{"formula": "copper(I) tetrathiophosphate (Cu3PS4)", "sg": "I-42m", "xc": "RS-DDH", "computed widest DOS gap near the Fermi level EF [eV]": 1.998, "computed ε(lowest unoccupied) − ε(highest occupied) [eV]": 1.998}
{"formula": "MgS3Te3Zn5", "sg": "P3m1", "xc": "HSE", "computed widest DOS gap near the Fermi level EF [eV]": 1.156, "computed ε(lowest unoccupied) − ε(highest occupied) [eV]": 1.156}